* amorphous Si44N62H26 (a model of SiN:H at 20 at.% H concentration), reaction Si-H + H2O → Si-OH + H2 of one molecule with one Si-H bond, mean from a sample of 3 typical bonds: PBE0-D3(BJ) on r2SCAN+rVV10 geometries (remark: the same calculation in r2SCAN+rVV10 missed its lab check on reaction energies; the glass is a bond-switching model) E(reacted glass) + E(gas-phase by-product) − E(pristine glass) − E(gas-phase reactant) -0.96 eV
* the gas-phase reaction TaF5(SMe2) → TaF5 + Me2S: a collision-limit estimate on CCSD(T)//PBE0-D3(BJ) (remark: not checked against measurements) upper-bound log10 k(p→∞) at 200 °C, with k in s⁻¹ 7.2, upper-bound log10 k(p→∞) at 300 °C, with k in s⁻¹ 9.0, upper-bound log10 k(p→∞) at 400 °C, with k in s⁻¹ 10.3
* ALD surface step NH3* + Cl* → NH2* + HCl* on Mo(110) with 5.3 nm⁻² of preadsorbed Cl, A = 1.12 nm²: rev-vdW-DF2 (remark: this method missed its lab check on clean surfaces' barriers; the clean surface's value is doubtful) change in apparent activation energy relative to the clean surface, both measured from the gas phase 0.52 eV
* bare W(110) against amorphous Si3N4 having 4.3 NH2 and 4.3 NH sites per nm², initial uptake of MoCl5 after the inhibitor 1-hexene (100 Pa; a layer with a one-molecule gap in each cell wherever it stays), under 10 Pa of precursor: transition-state theory on optB88-vdW//r2SCAN+rVV10 (no better than guessing on published processes) (remark: r2SCAN+rVV10 missed its lab check on sticking probabilities; first steps on ideal surfaces, not a film's selectivity; one patch of a glass that a learned potential made; the slab has a lower form; this approach missed its lab check on selectivity; uptake on Si3N4 may be too high; uptake on W(110) is rough) log10 of the uptake rate ratio of W(110) to Si3N4 at 250 °C 0.0, log10 of the uptake rate ratio of W(110) to Si3N4 at 400 °C -0.1
* AlN (wurtzite), Y content 16.7% of cation sites, (0001) growth plane, +3% biaxial strain, disorder represented by a single quasi-random Al40Y8N48 supercell: r2SCAN+rVV10 (remark: this method missed its lab check) piezoelectric coupling coefficient k_t^2 17.3 %
* HN(CH3)2/NbSi2(10-12) (Si-terminated): r2SCAN+rVV10//rev-vdW-DF2 (remark: the same calculation in rev-vdW-DF2 missed its lab check) energy of adsorption (negative = exothermic) -1.27 eV, reaction energy to form it from the gases CH4, NH3 and H2 0.85 eV
* yttrium and silicon co-doped monoclinic ZrO2 (P21/c) on 6.25% and 3.12% of cation sites respectively, with 1.56% of O sites vacant for charge compensation, no applied stress, one SQS realization with cell contents Zr29Y2SiO63: r2SCAN+rVV10 lattice parameter β of the monoclinic cell 99.3 deg, cell volume normalized per cation site 35.46 Å^3
* reaction 9 NiSi2(s) + Ni(tmeda)Cl2(g) → 1/2 Si3N4(s) + 10 NiSi(s) + 6 SiC(s) + 1/2 SiCl4(g) + 8 H2(g), tmeda: tetramethylethylenediamine: optB88-vdW//rev-vdW-DF2 (remark: this method missed its lab check, putting depositions too far uphill) reaction energy without zero-point or thermal corrections -8.16 eV, reaction free energy at 200 °C with each gas at 1 bar -13.84 eV, reaction free energy at 300 °C with each gas at 1 bar -14.64 eV, reaction free energy at 400 °C with each gas at 1 bar -15.46 eV
* InP (space group F-43m, #216), Ge_P at the (111) intrinsic stacking fault, charge state -1, relative to its bulk site on the lower-energy side of the polar fault: PBEsol on rescaled r2SCAN geometries (VASP) (remark: not checked against measurements; uncertain by about 0.005 eV from the potential step across the fault) E_site (hexagonal stacking, 0.4 Å from the fault midplane toward the anion face) 0.029 eV, segregation energy in a hexagonally stacked layer 3.0 Å from the fault centre towards the cation face 0.036 eV, E_site (cubic stacking, 3.9 Å from the fault midplane toward the anion face) 0.009 eV
* gas-phase reaction GaCl2(OSiH3) → GaCl(OSiH3) + Cl: a collision-limit estimate on PBE0-D3(BJ) (remark: not checked against measurements) upper-bound log10 k(p→∞) at 200 °C, with k in s⁻¹ -27.4, upper-bound log10 k(p→∞) at 300 °C, with k in s⁻¹ -19.7, upper-bound log10 k(p→∞) at 400 °C, with k in s⁻¹ -14.3
* Hf-substituted Ruddlesden-Popper Sr3Ti2O7 (2 Hf on Ti sites per 2 f.u.), lowest arrangement found, stress-free, space group Cc, the ideal Ruddlesden-Popper cell's axes a ≤ b, single domain at 0 K and fixed strain: r2SCAN+rVV10 with PBEsol's Born charges and ε∞ (remark: this method missed its lab check; the cell is polar, so this may be a frozen ferroelectric's response) directionally averaged static relative permittivity ε_r 58.3, static dielectric constant along a 77.7, total (electronic + ionic) dielectric constant along b 77.7, static dielectric constant along c 19.6
* F_O defect in a-Ga-Zn-O (Ga/Zn = 2/1), at an O site with original Ga–O bonds of 1.85 and 1.92 Å and Zn–O bonds of 2.20 and 2.24 Å, E_F at the CBM, referenced to ½F2 and ½O2: HSE06 (remark: a learned potential made the glass; not checked against measurements; one site in one model; may include the glass's own relaxation; includes a lasting rearrangement of the glass) charged-state formation energy (q = -1) 1.24 eV
* aqueous cleavage of the Si-Si bond of Si(OH)-Si across the dimer of a nine-atom cage cut from Si(100) and capped with H (a cluster model of silicon) by HF, 1 M etchant, 3 more waters treated explicitly, associative channel: ωB97M-V/C-PCM//B3LYP-D4 (remark: this method missed its lab check; the change with temperature is unreliable) log₁₀(k_TST/s⁻¹) per bond (80 °C, [etchant] = 1 M) 1.3
* elementary step SiBrI* → SiBr* + I* on Si-terminated MoSi2(10-11) (hexagonal phase): RPBE//rev-vdW-DF2 (remark: the surface itself rearranges; the saddle has no imaginary mode on a rigid slab; the barrier may be too low, as DFT didn't follow the whole path) forward activation barrier from the adsorbed reactant 0.23 eV
* first transition state in the aqueous cleavage of the B-O bond of [B(OH)3-OSiH3]⁻ (a cluster model of borosilicate glass) by water (helped by H3PO4), 3 further explicit waters, etchant at 1 mol/L, dissociative path; at this point: B-O breaks and 2 H transfers: B3LYP-D4/C-PCM interatomic distance r(B-O) for the bond to the departing group 1.596 Å, magnitude of the unstable-mode frequency 669 1/cm
* HfO2 in the tetragonal P42/nmc phase with 12.5% lutetium and 12.5% tantalum substitution on the cation sublattice, no applied stress, one SQS realization with cell contents Hf24Lu4Ta4O64: LDA (remark: the same calculation in r2SCAN+rVV10 missed its lab check) ΔE relative to the polar Pca2_1 phase 34.4 meV per formula unit